Computed values

According to DFT (r2SCAN), a MnTa$_{2}$W(100) slab [No. 51] (film 8.9 angstroms in thickness) has an average nearest-neighbour interatomic distance of 2.641 Å, a geometric slab thickness excluding atomic radii of 6.726 Å and a closest atom–atom distance of 2.543 Å.
At the DFT (r2SCAN) level, the (100) surface of Sc5HfN4 [C2/m] (6.7 Å film) shows an average nearest-neighbour interatomic distance of 2.207 Å, a geometric slab thickness excluding atomic radii of 4.498 Å and a closest atom–atom distance of 2.189 Å.